DFT results

Task: estimate the transition-state theory on HSE06-D3(BJ)//r2SCAN+rVV10 result for the reaction Hf(NEtMe)4 → HfC12H32N4(H)* (in which the surface's O-H bond parts, with what it took from the surface in brackets; Hf(NEtMe)4 = tetrakis(ethylmethylamido)hafnium) at a full inhibitor layer of trimethoxy(propyl)silane (bound by Si(nPr)(OMe)3 + H* → SiC5H13O2* + CH4O; 2.5 per nm²), less one molecule per cell, on a-HfO2 (6.7 OH/nm²) (at a gas pressure of 10 Pa, in a 1.19 nm² simulation cell) (remark: not checked against measurements; crowded by its periodic images; one patch of a glass that a learned potential made; with estimated vibrations).
Answer: decadic logarithm of the rate coefficient in s⁻¹ for reaction out of the adsorbed state at 250 °C 6.7

Task: estimate the r2SCAN+rVV10//rev-vdW-DF2 result for SiO* on Al-terminated RuAl(100) (remark: the same calculation in rev-vdW-DF2 missed its lab check on binding energies).
Answer: Gibbs adsorption energy within the harmonic approximation at 200 °C and 10 Pa -1.43 eV, Gibbs adsorption energy within the harmonic approximation at 300 °C and 10 Pa -1.18 eV and Gibbs adsorption energy within the harmonic approximation at 400 °C and 10 Pa -0.93 eV

Task: estimate the scalar-relativistic Hartree-Fock result for an isolated neutral W–Re atom pair (lowest electronic state found, head-on collision, vs. center-of-mass energy) (remark: not checked against measurements; lacks spin-orbit coupling, which matters here).
Answer: distance of closest approach at 3 eV 1.980 Å, distance of closest approach at 10 eV 1.691 Å, distance of closest approach at 30 eV 1.448 Å and distance of closest approach at 100 eV 1.201 Å

Task: estimate the r²SCAN result for a Ga atom (with a share of the trapped electrons; neighbours O at 1.82, 1.88 and 1.93 Å; nearest metal Ga at 2.35 Å; 4.18 Å from the defect) at interstitial H (charge -1; as a hydroxyl; nearest metals Zn at 2.3 Å, Zn at 2.4 Å, Ga at 2.4 Å, Zn at 2.7 Å and Zn at 2.9 Å) in amorphous In-Ga-Zn oxide (In:Ga:Zn = 1:3:6) (remark: such values missed their lab check; a learned potential made the glass; metals trap two of the electrons, and in HSE06 such forms are almost never as stable as charge +1).
Answer: C_Q (e²qQ/h) of ⁷¹Ga -22.0 MHz and EFG asymmetry parameter η 0.86

Task: estimate the r²SCAN result for oxygen vacancy near the a-HfO2/a-Al2O3 interface (a-Al2O3 side, 1.9 Å from interface 2, local coordination 3 Al + 1 Hf, Fermi level at the valence band maximum of a-HfO2, O2 molecule reference) (remark: one site in one model; not checked against measurements).
Answer: E_form(q = 0) 6.42 eV

Task: estimate the ωB97M-V/SMD//B3LYP-D4 with 12 explicit outer waters result for the formation of [SnF(H2O)3]⁺ from [Sn(H2O)5]²⁺ and F⁻ in aqueous solution with release of 2 H2O (remark: this method missed its lab check; the method's mean absolute error on like measurements is 1.8 log units).
Answer: log10 of the complex formation constant at 25 °C 4.6 and ΔG° of reaction at 25 °C -26.2 kJ/mol

Q: What does ωB97M-V/SMD//B3LYP-D4 give for the first intermediate in the aqueous cleavage of the Si-C bond of SiF3-CH3 (a cluster model of a low-k organosilicate) by HF2⁻ (4 further explicit waters, etchant at 1 mol/L, associative path; at this point: adduct)?
A: The Si-C WBO (bond to leaving group) is 0.79, the charge of the central Si in Knizia's intrinsic atomic orbital scheme is 1.94 e and the net atomic charge of the leaving C from IAO population analysis is -0.94 e.

Q: What does RPBE + transition-state theory with r2SCAN vibrations give for the Si monovacancy on C40 TaSi2(10-11) with Si termination (surface atoms displaced to the lowest-energy structure found in the as-cut cell) (remark: the same calculation in r2SCAN missed its lab check on pure metals' adatoms; its lowest form is 2 × Si vacancy plus Si adatom; a lower path may exist)?
A: The log10 of the single-defect diffusivity transverse to [010] in cm² s⁻¹ at 300 °C is -12.4, the lg(δD) for surface mass transport, δD in cm³/s, T = 100 °C, across [010], stoichiometric crystal is -32.9, the lg(δD) for surface mass transport, δD in cm³/s, T = 300 °C, across [010], stoichiometric crystal is -24.8 and the lg(δD) for surface mass transport, δD in cm³/s, T = 400 °C, across [010], stoichiometric crystal is -22.6.

Task: estimate the scalar-relativistic CCSD(T) result for an isolated neutral Mn–Rb atom pair (state: lowest found, energy reference: free atoms) (remark: not checked against measurements).
Answer: two-body interaction energy at 0.35 Å separation 4272.7 eV, two-body interaction energy at 0.4 Å separation 2924.3 eV, two-body interaction energy at 0.45 Å separation 2080.7 eV, two-body interaction energy at 0.5 Å separation 1530.6 eV, two-body interaction energy at 0.6 Å separation 869.5 eV and two-body interaction energy at 0.7 Å separation 515.9 eV

Task: estimate the r2SCAN with HSE06 band edges result for Mo_{i} in TiZrPb2O6 in R3m, rhombohedral (dopant-favourable growth limit, μ_Mo − μ_Mo(elemental) = -1.9 eV) (remark: a lower state may be missing; an unsure finite-size correction; not checked against measurements).
Answer: ΔEf(q = +6) with the Fermi energy at the VBM -7.45 eV

Task: estimate the ωB97M-V//ωB97X-D3(BJ) result for gaseous Hf(NEt2)3 (name: tris(diethylamido)hafnium) (remark: more diffuse functions might bind the anion more).
Answer: proportion of Hf 5d character in the extra electron's orbital in the optimised anion structure 39 %, proportion of Hf 6s character in the extra electron's orbital in the optimised anion structure 35 %, residual weight of the relaxed anion's extra-electron orbital after projecting out the occupied free-atom shells 15 % and r_rms (added-electron orbital, anion at its optimized geometry) 2.5 Å

Q: What does HSE06 on r2SCAN geometries give for Cd substituting for In at the (111) coherent twin boundary in InAs in F-43m, cubic (ortho-twin, in the -1 charge state) (remark: not checked against measurements)?
A: The dopant segregation energy at the site closest to the fault plane, taken from the side of the polar fault with the lower dopant energy, negative values meaning segregation is favored is 0.001 eV and the dopant segregation energy at the most favorable site near the fault, taken from the side of the polar fault with the lower dopant energy, negative values meaning segregation is favored is -0.001 eV.

Task: estimate the B2GP-PLYP-D3(BJ)//ωB97X-D3(BJ) result for the gas-phase dissociative ionization e⁻ + Al(allyl)3 → Al(allyl)2⁺ + allyl + 2 e⁻ (remark: not checked against measurements).
Answer: Eth (thermochemical, 0 K) 8.56 eV

Task: estimate the r²SCAN result for an O atom (bonded to 2 In, 1 Ga and 1 Zn at 1.87 to 2.19 Å) in a-InGaZnO (In:Ga:Zn = 4:2:3) (defect-free, melt-quenched sample 5) (remark: such values missed their lab check; a learned potential made the glass).
Answer: oxygen-17 quadrupolar coupling C_Q -3.09 MHz and EFG asymmetry parameter η 0.37

Q: What does r2SCAN on r2SCAN+rVV10 geometries give for a surface O atom (bonded to H and Si, and to Mg of the adsorbate; level with the adsorbate-free surface's top heavy atom) beside the adsorbed product of the step O-H* + MgCp2 → O-Mg(C5H5)* + CpH on α-cristobalite SiO2(101) with 4.9 single silanols per nm² (coverage 0.61 per nm²) (remark: the product may have lower forms)?
A: The Bader atomic charge q(O) in the electronic ground state is -1.46 e and the Bader charge on O in the core-hole state, including the charge of the hole is -0.97 e.

Q: What does HSE06 (relaxed in HSE06) + transition-state theory with r2SCAN prefactors give for O-vacancy defect in an a-Ga-Zn-O film composition of Ga:Zn = 1:5 (atomic) (structure 5, 150 atoms per cell) (remark: a learned potential made the glass; not checked against measurements)?
A: The diffusion activation energy of the defect (charge state +2, 100–400 °C) is 1.49 eV and the log₁₀(D₀ / cm² s⁻¹) for charge state +2, 100–400 °C is -1.4.

Q: What does r2SCAN-D4//ωB97X-D3(BJ) give for the gas-phase silylation reaction RhCl3 + SiH4 → Rh(SiH3)Cl2 + HCl (remark: not checked against measurements; DFT didn't confirm the whole path; a ground state's spin is unsure; part of the path wasn't followed, so the barrier may be higher)?
A: The transition-state enthalpy at 298 K (relative to the separated reactants, triplet path) is -69.4 kJ/mol.

Q: What does RPBE//rev-vdW-DF2 give for CH3CCHC(ads) → CH2CCHC(ads) + H(ads) on the Ru(10-15) surface?
A: The activation barrier relative to the adsorbed reactant is 0.67 eV.

Q: What does ωB97M-V/C-PCM//B3LYP-D4 give for the reaction of H3PO4 with SiF3–OGe(OH)3 (model compound for oxidized SiGe) that cleaves the Si–O linkage in aqueous solution (extra explicit waters: 3, etchant: 1 M, mechanism: associative) (remark: this method missed its lab check)?
A: The Gibbs free energy of activation ΔG‡ at 25 °C for the greatest climb from the reactants or any previously reached minimum is 42.5 kJ/mol and the log₁₀(k_TST/s⁻¹) per bond (25 °C, [etchant] = 1 M) is 5.4.

Q: What does HSE06 on r2SCAN geometries give for an O atom (bonded to 3 Ga; 3.62 Å from the defect) at interstitial H (charge -1; as a hydroxyl; nearest metals Ga at 2.4 Å, Ga at 2.4 Å, Ga at 2.8 Å, Ga at 3.0 Å and Ga at 3.3 Å) in amorphous Ga2O3 (a-Ga2O3) (remark: such values missed their lab check; a learned potential made the glass; metals trap two of the electrons, and in HSE06 such forms are almost never as stable as charge +1; includes a lasting rearrangement of the glass)?
A: The oxygen-17 quadrupolar coupling C_Q is 5.81 MHz.

Q: What does GGA-PBEsol give for Ruddlesden-Popper-type Sr4Zr3O10 (fully relaxed, space group P21/c, axes of the ideal Ruddlesden-Popper cell with a ≤ b) (remark: the same calculation in PBEsol on the r2SCAN+rVV10 structure missed its lab check; the Ruddlesden-Popper cell can't hold tilts that may lower it)?
A: The optical dielectric constant along the a axis is 4.46, the b-axis optical permittivity is 4.46 and the optical permittivity ε∞ along c is 4.41.

Q: What does rev-vdW-DF2 give for a layer of atomically adsorbed carbon on the Si termination of ZrSi2(021) (axis convention c < a < b) (A = 0.92 nm²) (remark: not checked against measurements; the surface itself rearranges)?
A: The E_f per adsorbate at 8.7 nm⁻² (average, referenced to CH4(g) and H2(g)) is 1.92 eV, the E_f per adsorbate at 10.9 nm⁻² (average, referenced to CH4(g) and H2(g)) is 1.96 eV and the E_f per adsorbate at 12.0 nm⁻² (average, referenced to CH4(g) and H2(g)) is 2.12 eV.

Task: estimate the PBE0-D3(BJ) on r2SCAN+rVV10 geometries result for the reaction Si-N + H2 → Si-H + H-N of one molecule with one Si-N bond in non-crystalline Si3N4 (one bond selected for low TS and product energies, r = 1.66 Å, CN(attacked Si) = 4 N, CN(leaving N) = 2 Si, angle at the leaving atom 113°) (remark: not checked against measurements; a learned potential made the glass).
Answer: relative energy ΔE of the reactant complex (free gas + empty glass = 0) 1.40 eV

Task: estimate the transition-state theory on ωB97M-V//r2SCAN+rVV10 result for GaCl3 adsorbed on a-Al2O3 (7.2 OH/nm²) (supercell area of 1.11 nm²) (remark: not checked against measurements; includes a surface proton's move; one patch of a glass that a learned potential made; the slab has a lower form).
Answer: Arrhenius desorption activation energy of the intact molecule at 250 °C 2.13 eV, log10 of the molecular desorption rate constant in s⁻¹ at 150 °C -8.2, log10 of the molecular desorption rate constant in s⁻¹ at 250 °C -3.3, log10 of the molecular desorption rate constant in s⁻¹ at 350 °C 0.0 and log10 of the molecular desorption rate constant in s⁻¹ at 450 °C 2.3